Calculations on ZrS2 (R-3m) (on the lattice of ZrSe2) with optB88-vdW yield a lowest optical phonon at the zone centre (negative if imaginary) of 124.5 cm⁻¹.